r²SCAN+rVV10//rev-vdW-DF2 gives the bond-breaking step that turns adsorbed Al(CH3)2Cl into adsorbed Al(CH3)2 plus chlorine adatom on Al/Ru-terminated RuAl(110) (remark: this method puts whole depositions too far uphill; the slab's lower magnetic state isn't used) a reaction energy for separately adsorbed reactants and products of -0.10 eV.
rev-vdW-DF2 gives Mo(NH2)(PF3)2* → Mo(PF3)2* + NH2* on the Mo/N-terminated β-Mo2N(001) surface (remark: this method puts whole depositions too far uphill) a reaction energy for separately adsorbed reactants and products of 0.21 eV.
HSE06-D3(BJ)//r²SCAN+rVV10 with a CCSD(T) cluster correction gives the reaction O-H* + O-BH2* → (O)2BH* + H2 (later ligand exchange; following O-H* + BH3 → O-BH2* + H2; the grafted B is bonded to one O and one OH of the surface) on a-SiO2 (4.1 OH/nm²) (A_cell = 1.45 nm²) (remark: not checked against measurements; one patch of a glass that a learned potential made) an energy of reaction including desorption of the gaseous product of -0.90 eV, a ΔE_rxn to the adsorbed products, prior to product desorption of -0.99 eV and a desorption energy of the gaseous byproduct of 0.09 eV.
RPBE//rev-vdW-DF2 gives the reaction Mo(CH2CHCH2)Cp(CO)2* + H* → MoCp(CO)2* + CH3CHCH2* on Mo(111) (remark: this method puts whole depositions too far uphill) a reaction energy for separately adsorbed reactants and products of -0.27 eV.